At the r2SCAN level, the Ta2Os4IrGeB2 (311) surface (No. 127) shows a surface energy of 2.7 J/m².

At the r2SCAN level, BaNiSi (P213) shows a formation energy of -0.5 eV per atom.

At the optB86b-vdW level, RbAu (No. 63) shows a formation energy of -0.3 eV per atom.

At the r2SCAN level, LiMg2Pd2 (No. 139) shows a net magnetic moment of 0.0 μB per atom.